First-principles data

r²SCAN+rVV10 with PBEsol's Born charges and ε∞ run on Ruddlesden–Popper (RP) compound Ca5Hf4O13, stress-free, space group Cmc2_1, ideal Ruddlesden-Popper cell axes a ≤ b, single domain at 0 K and fixed strain (remark: not checked against measurements) finished: a-axis static dielectric constant = 22.2, εb(0) = 22.2, c-axis static κ = 22.9